Q: What does DFT-HSE06 give for a C atom (bonded to 1 C at 1.69 Å and 3 Si at 1.90 to 1.91 Å; 0.0 Å from the defect's centre; at the interface at the Si face (0001) of 4H-SiC) at a C dangling bond (backed by three Si, a C adatom over a second-layer C) (charge +1; at the interface at the Si face (0001) of 4H-SiC) in a stack of SiO₂/4H-SiC stack with (0001) and (000-1) interfaces (model 2) (remark: one small model of the interface)?
A: The intrinsic-atomic-orbital (IAO) charge of C (ground state) is -0.63 e.